At the r²SCAN level, La2Co3NiP4 (P-4m2) shows a fractional change in magnetic moment per fractional change in volume of 1.39 and an incompressibility K of 143 GPa.
At the r²SCAN level, RhIn₄ (No. 123) shows a 400–700 nm absorption cross section per volume of a sphere in water in the small-particle limit of 18 μm²/μm³ and a 700–1350 nm absorption cross section per volume of a sphere in water in the small-particle limit of 4.7 μm²/μm³.
At the r²SCAN level, Ta₆Nb₅ (No. 12) shows an unscreened Drude plasma energy of 7.09 eV, a lowest unscreened intraband plasma energy over electric-field directions of 6.83 eV, a quasi-static Q_LSPR (−ε1/ε2) at 633 nm of 0.28, a solar absorptance at zero transmittance of 31 %, a visible light transmittance of a 10 nm film of 33 % and an absorptive part ε2 of the interband dielectric function averaged from 800 to 2500 nm of 14.
According to r²SCAN, Sc₃Ru (No. 63) has a shortest Sc–Ru distance of 2.61 Å.
According to r²SCAN+rVV10, CuAlCr₄Te₈ (No. 216) has a net magnetization of 0.00 μB per atom.
At the r²SCAN+rVV10 level, AgMnTe₃ (No. 148) shows a n(Te 5p) per atom summed over filled states of 4.4 and a barycentre of the filled part of the Te 5p band referenced to the Fermi energy of -2.78 eV.
At the r²SCAN level, cubic Ca₃N₂ shows a rate of change of the band gap with pressure of 29.1 meV/GPa, a theoretical dE_g/d ln V of -2.12 eV, a theoretical logarithmic volume derivative of the minimum direct bandgap of -2.03 eV and an incompressibility K of 72.8 GPa.
At the r²SCAN level, SrPdCuSb₂ (No. 129) shows an intraband plasma frequency of 3.95 eV, a √⟨v_F²⟩ of 6.24 ×10⁵ m/s, a product of resistivity and mean free path of 20.8 ×10⁻¹⁶ Ω m², a lowest plasma frequency ωp of 2.79 eV, a ħω_p (max) of 4.42 eV and a resistivity scaling figure of merit ρλ for the best axis of 17.2 ×10⁻¹⁶ Ω m².
According to r²SCAN, Y₆In₅Sn (No. 71) has a DOS at the Fermi level of 0.47 per eV per atom.
According to r²SCAN+rVV10, C₁₈H₂₀CuN₂O₄ (No. 2) has an absolute difference between majority- and minority-spin VBM energies of 0.08 eV and a CBM offset between the two spin channels of 0.93 eV.
According to r²SCAN, SrPdGe₂ (No. 63) has an intraband plasma frequency of 4.86 eV, a √⟨v_F²⟩ of 6.69 ×10⁵ m/s, a product of resistivity and mean free path of 14.5 ×10⁻¹⁶ Ω m², a lowest plasma frequency ωp of 3.14 eV, a ħω_p (max) of 5.92 eV and a resistivity scaling figure of merit ρλ for the best axis of 9.73 ×10⁻¹⁶ Ω m².
At the r²SCAN level, Fe2Pt3Au (P4/mmm) shows a width of the hyperbolic region of 0.00 eV and an absorptive part ε2 of the interband dielectric function averaged from 800 to 2500 nm of 28.
According to r²SCAN, Sc3CSe2 (Immm) has an electric field gradient Vzz at C of 1.82 ×10²¹ V/m², an asymmetry parameter of the electric field gradient at C of 0.05, an electric field gradient Vzz at Se of 5.10 ×10²¹ V/m² and an asymmetry parameter of the electric field gradient at Se of 0.00.
At the r²SCAN+rVV10 shifted to the HSE06 gap level, Ba₂OTe (No. 129) shows a theoretical excess of the optical onset over the energy gap of 0.23 eV, a lowest photon energy with direct absorption coefficient α_dir ≥ 10 μm⁻¹ of 3.61 eV, a direct-transition absorption coefficient α(589 nm) of 0.00 per μm and a η_max of an ideal 0.5 μm thick solar cell (direct transitions only) of 6.0 %.
At the r²SCAN level, Ca₃Cu₃(AsO₄)₄ (No. 14) shows an elastic modulus c11 of 108 GPa, an elastic modulus c12 of 25.6 GPa, an elastic modulus c13 of 46.4 GPa, an elastic modulus c22 of 98.6 GPa, an elastic modulus c23 of 47.1 GPa and an elastic modulus c33 of 157 GPa.
According to r²SCAN+rVV10, Rb₂Ce₂CdSe₆ (No. 12) has an energy separation between the two highest valence bands of 0.00 eV.
At the r²SCAN level, VMoNi4 (C2/m) shows a wavelength of the dip in R(λ) of 660 nm and a dip reflectivity R_dip of 60 %.
According to r²SCAN, Ta₃WB₄ (No. 6) has a B–B nearest-neighbor distance of 1.89 Å, a shortest W–B distance of 2.35 Å and a shortest Ta–B distance of 2.36 Å.
According to r²SCAN, BaMg₂RuGa (No. 123) has an imaginary part of the dielectric constant due to interband transitions at 0.5 eV of 11, an imaginary part of the dielectric constant due to interband transitions at 0.75 eV of 11, an imaginary part of the dielectric constant due to interband transitions at 1 eV of 7.7, an imaginary part of the dielectric constant due to interband transitions at 1.25 eV of 6.2, an imaginary part of the dielectric constant due to interband transitions at 1.5 eV of 8.1 and an imaginary part of the dielectric constant due to interband transitions at 2 eV of 6.8.
At the r²SCAN level, BaAlIrO₆ (No. 149) shows a ΔEf of -1.95 eV atom⁻¹.
At the r²SCAN level, Cu5Ag2 (I4/mmm) shows a Cu–Cu nearest-neighbor distance of 2.47 Å and a shortest Cu–Ag distance of 2.70 Å.
According to r²SCAN, Dy₂FeC₄ (No. 72) has a mean Bader atomic volume of dysprosium of 14.7 Å^3, a mean Bader atomic volume of iron of 11.3 Å^3 and a mean Bader atomic volume of carbon of 12.2 Å^3.
According to r²SCAN+rVV10, InNp₂Cl₈ (No. 12) has an average volume per atom of 25.2 Å3/atom.
According to r²SCAN, TlPd₃O₄ (No. 225) has a me* of 2.80 m0.